AcH(CN₂) (Cmcm, #63) | r²SCAN | energy separation between the two highest valence bands 0.00 eV
ThZrGe₂O₈ (I4̄m2, #119) | r²SCAN | energy separation between the two highest valence bands 0.00 eV
NaNi₂S₃ (P3̄m1, #164) | r²SCAN | energy separation between the two highest valence bands 0.02 eV
K2BaS12O12 (P2/c) | r²SCAN | energy separation between the two highest valence bands 0.00 eV
VN3S2Cl2 (P-1) | r²SCAN+rVV10 | energy separation between the two highest valence bands 0.36 eV
K₂SnCl₄·H₂O (Pnma, #62) | r²SCAN | energy separation between the two highest valence bands 0.00 eV
CaIn₂Si₂O₈ (P2₁/c, #14) | r²SCAN | energy separation between the two highest valence bands 0.00 eV
Rb₄CeO₄ (P1̄, #2) | r²SCAN | energy separation between the two highest valence bands 0.00 eV